First-principles data

- Pb2HfTiO6 (R3m): r²SCAN direction-averaged hole mass mh (harmonic mean) 0.606 m_0
- CuZr (Cm), -1% biaxial strain in the (100) plane: PBE electronic density of states near the Fermi level (within about 0.2 eV) 1.037 states/eV per atom
- B3P2As (No. 119), +0.5% uniaxial strain along [100]: LDA direction-averaged hole mass mh (harmonic mean) 0.268 m_0, energy relative to the unstrained structure 0.324 meV/atom, uniaxial stress σ (positive in tension) 1.811 GPa
- Hf2ZrNbN4 (P-6m2): PBEsol formation enthalpy -1.75 eV atom⁻¹
- SnSi11 (No. 8), at 6 GPa: r²SCAN V/N 21.5 Å^3/atom
- Au2In (P63/mmc): WC (remark: doubtful: it includes the strain energy of another functional's geometry) formation enthalpy -0.13 eV atom⁻¹
- SrBaZr2O6 (No. 123), +1.5% uniaxial strain along [100], other dimensions held: PBE0@PBE calculated energy gap 5.75 eV
- Sn2Te3S (Cm), -1.5% biaxial strain in the (010) plane: LAK electronic density of states near the Fermi level (within about 0.4 eV) 0.309 states/eV per atom
- GeZnSSe (P-6m2): rev-vdW-DF2 V/N 26.9 Å^3/atom
- Al6MoO12 (No. 148), +2.25% shear strain between [11-20] and [1-100]: SCAN (remark: doubtful) electron effective mass m* 6.68 m_0
- Zr2WHfSe8, 2D form: PBEsol (remark: doubtful: the average over energy may be far from the value at the Fermi level itself, and can even change the other way) electronic density of states near the Fermi level (within about 0.2 eV) 0.527 states/eV per atom
- HfZr2TiN4 (No. 12): PET-MAD-S 1.6 (machine-learned potential) isotropic shear modulus μ (Hill approximation) 133.6 GPa, modulus of elasticity (Hill average) 332.4 GPa, ν_VRH 0.244, longitudinal sound speed in the polycrystalline material 6.831 km s⁻¹, transverse wave speed cT in a polycrystalline solid 3.976 km s⁻¹, elastic Debye temperature θD 583.2 K
- SnGeSi4 (No. 44), -2.25% biaxial strain in the (001) plane: PET-OMat-S (machine-learned potential) V/N 22.6 Å^3/atom
- B2 TiCu (No. 221): revTPSS magnetic moment per atom 0.45 μB per atom
- MgZn3O4 (No. 160), +3% uniaxial strain along [1-100]: PBEsol direction-averaged hole mass mh (harmonic mean) 0.539 m_0, energy relative to the unstrained structure 3.866 meV/atom, uniaxial stress σ (positive in tension) 3.698 GPa
- Sn5S3Se7 (No. 156), -3% biaxial strain in the (0001) plane: LDA energy relative to the unstrained structure 18.77 meV/atom, mean biaxial stress (tension positive) -4.459 GPa
- MgSO4 (No. 63), +3.6% shear strain between [010] and [100]: PBE energy relative to the unstrained structure 1.966 meV/atom, shear stress 1.516 GPa
- SnSi2 (No. 44), +3.38% shear strain between [010] and [001]: r²SCAN direction-averaged hole mass mh (harmonic mean) 0.151 m_0, energy relative to the unstrained structure 5.273 meV/atom, shear stress 2.026 GPa
- GaSe, 2D form, -3% uniaxial strain in its plane, at right angles to a shortest lattice vector: PBE conduction band minimum below the vacuum level 3.81 eV
- YNi2B2C (No. 139), -2% uniaxial strain along [001]: PBE electronic density of states near the Fermi level (within about 0.2 eV) 0.439 states/eV per atom, energy relative to the unstrained structure 2.244 meV/atom, uniaxial stress σ (positive in tension) -3.328 GPa
- PdAuIn8 (No. 21): revTPSS (remark: doubtful) electronic density of states near the Fermi level (within about 0.2 eV) 0.451 states/eV per atom
- GdGa2AlO6 (No. 146), -1.5% uniaxial strain along [0001]: PBEsol ⟨ε⊥⟩ 0.314 %
- MnFeTe2 (No. 164), +1% biaxial strain in the (0001) plane, other dimensions held: PBE electronic density of states near the Fermi level (within about 0.2 eV) 0.534 states/eV per atom, spin polarization near the Fermi level 21.43 %, highest spin magnetic moment among all atomic sites 3.381 μ_B
- HfZrO4 (No. 115), +3.6% biaxial strain in the (001) plane, other dimensions held: MACE-MPA-0+D3(BJ) (machine-learned potential) lowest Γ-point phonon frequency excluding acoustic modes (imaginary reported as negative) -81.10 cm⁻¹